DFT results

Crystal & Symmetry & Theory & ΔH$_f$ [eV atom⁻¹] \\
\hline
LuAlO$_3$ & R3c & SevenNet-l3i5 (machine-learned potential) & -3.33 \\
CdZn$_4$O$_5$ & Cm & SevenNet-0 (machine-learned potential) & -1.37 \\